Calculated properties

Task: estimate the rSCAN result for In3Se4 [Fd-3m] (remark: doubtful: it includes the strain energy of another functional's geometry).
Answer: enthalpy of formation -0.61 eV atom⁻¹

Q: What does DFT (r2SCAN) give for Pt₈Cu [I4/mmm]?
A: The enthalpy of formation is -0.06 eV atom⁻¹.